At the HSE06 hybrid DFT level, Sr8SnPbO12 [R-3] (-2% uniaxial strain along [11-20]) shows an onset of strong absorption (10 per μm) of 4.508 eV, a reflectance at 589 nm of 10.09 %, a refractive index at 589 nm of 1.931, an extinction coefficient at 589 nm of 0.000, a refractive index at 193 nm of 2.371 and an extinction coefficient at 193 nm of 0.443.